Simulation summary

compound, symmetry, system, functional, remark, result
Ca2Cu3Zn, P63/mmc, "(10-10) surface, 9.2 Å film", HSE06, doubtful, electronic density of states near the Fermi level (within about 0.2 eV) 0.397 states/eV per atom
Cr6Ta7, -, "thin film exposing the (10-11) face, about 8 Å thick", PBEsol, -, electronic density of states near the Fermi level (within about 0.2 eV) 1.172 states/eV per atom
PdPt4Co(110) surface, "P4/mmm, tetragonal", 3.8 Å film, PBEsol, -, electronic density of states near the Fermi level (within about 0.2 eV) 1.661 states/eV per atom; spin polarization near E_F -13.15 %; max. atomic spin moment m_s 2.127 Bohr magnetons
BiZnMg, "C2/m, monoclinic", "nanosheet, 3 layers", rVV10, -, electronic density of states near the Fermi level (within about 0.2 eV) 0.271 states/eV per atom